DFT results

MoPd$_2$Cu intermetallic (Fmmm) by MACE-MPA-0 (machine-learned potential) → Voigt–Reuss–Hill shear modulus 80.90 GPa, aggregate Young's modulus Y (VRH) 212.3 GPa, C$_{11}$ 249.6 GPa, C$_{12}$ 162.8 GPa, C$_{13}$ 145.7 GPa, C$_{33}$ 291.3 GPa
indium gallium oxide (In$_3$GaO) (Pm$\bar{3}$m) by MACE-MPA-0 (machine-learned potential) → Voigt–Reuss–Hill shear modulus 8.76 GPa, aggregate Young's modulus Y (VRH) 24.14 GPa, C$_{11}$ 60.33 GPa, C$_{12}$ 19.45 GPa, C$_{44}$ 4.55 GPa, ν$_{VRH}$ 0.378
Pb3Si3C8 (R3m) by MACE-MPA-0 (machine-learned potential) (remark: doubtful: it relaxed to a cell whose proportions differ from the given one's by over 8%) → Voigt–Reuss–Hill shear modulus 31.99 GPa, aggregate Young's modulus Y (VRH) 89.28 GPa, C$_{11}$ 193.7 GPa, C$_{12}$ 126.4 GPa, C$_{13}$ 103.2 GPa, C$_{33}$ 227.7 GPa
TaNbAs2P2 (Pm) by SevenNet-l3i5 (machine-learned potential) → Voigt–Reuss–Hill shear modulus 63.78 GPa, aggregate Young's modulus Y (VRH) 166.7 GPa, ν$_{VRH}$ 0.307, polycrystalline longitudinal sound velocity 5.376 km s⁻¹, v$_t$ (polycrystal) 2.838 km s⁻¹, θ$_D$^el 367.5 K